DFT results

We ran GFN1-xTB (tight binding) on ordered W₀.₇₅Mo₀.₂₅S₂ (space group P-6m2, no. 187) (+1.2% shear strain between [0001] and [11-20]) (remark: doubtful: it relaxed to a cell whose proportions differ from the given one's by over 8%) and found that its total energy per atom referenced to zero strain is 0.081 meV atom⁻¹ and its τ_shear is 0.130 GPa. When RbScRu2O6 (space group I-42m) is calculated with r²SCAN, the V/N is 11.7 Å³/atom. We ran r²SCAN on Ge3SiO8 (space group Cmmm) (+1.5% biaxial strain in the (001) plane) and found that its maximum first-shell bond length around germanium is 1.952 Å and its strain perpendicular to the (001) plane is -0.816 %. We ran PW91 on an isolated sheet of tantalum sulfide (TaS₂) and found that its vacuum work function is 5.99 eV. We ran GGA-PBEsol on MgCdWGeO6 (space group R3) and found that its formation energy per atom is -1.88 eV/atom. We ran PET-OMAD-S (machine-learned potential) on In₂AlAsSb₂ (space group Imm2, no. 44) (at 1.5 GPa) and found that its V/N is 29.4 Å³/atom. We ran PW91 on rutile TiO₂ (+2.4% biaxial strain in the (110) plane) and found that its harmonic average of the effective mass of holes over crystal directions is 3.086 m0. Measurements on unstrained TiO2 (anatase, I41/amd) find a hole mass of 0.8 m_e. We ran GGA-PBE on Ge₃C₅ (space group P-43m, no. 215) and found that its V/N is 10.5 Å³/atom. When lanthanum niobium selenide (LaNbSe₄) (space group P-4m2, no. 115) is calculated with GGA-PBE, the theoretical Eg is 0.00 eV. When RhRu2 (space group P-3m1) is calculated with GGA-PBE, the V/N is 13.9 Å³/atom. We ran r²SCAN on hafnium tantalum titanium silicide (HfTa₂TiSi₄) (space group R3m, no. 160) and found that its V/N is 17.3 Å³/atom. When ordered Mg₀.₂Cd₀.₈S (space group R3m, no. 160) is calculated with MACE-MPA-0 (machine-learned potential) (remark: without LO-TO splitting), the highest Γ-point phonon frequency is 344 cm⁻¹.